crystal & space group & theory & mean distance between the strontium site and the 6 closest atoms [Å] \\
\hline
SrLi2Y3S6 & C2/m & r2SCAN meta-GGA & 2.892 \\
SrCrMoO$_6$ & Cm, no. 8 & DFT (PBEsol) & 2.485 \\
Sr$_2$Pd$_2$TeSeO$_{12}$ & C2, no. 5 & HSE06 hybrid DFT & 2.518 \\
Sr$_2$GeTe$_4$ & P2$_1$/m, no. 11 & r2SCAN meta-GGA & 3.413 \\